formula, symmetry, functional, remark, result
VMnCoCu intermetallic, Pmmm, DFT (PBEsol), doubtful, "near-Fermi-level density of states (DOS, window half-width ≈ 0.2 eV) 0.495 states/eV per atom; avg. Fermi velocity vF 3.197 10⁵ m/s; spin polarization around the Fermi energy -63.57 %; maximum site-projected spin moment 2.033 Bohr magnetons; MAE per atom (> 0 for easy axis) -0.023 meV atom⁻¹; volumetric magnetocrystalline anisotropy Kmc (positive for easy axis, negative for easy plane) -0.331 MJ/m³"
YRu3AlBi, P-6m2, HSEsol, -, "near-Fermi-level density of states (DOS, window half-width ≈ 0.2 eV) 0.549 states/eV per atom; spin polarization around the Fermi energy -33.51 %; maximum site-projected spin moment 0.552 Bohr magnetons"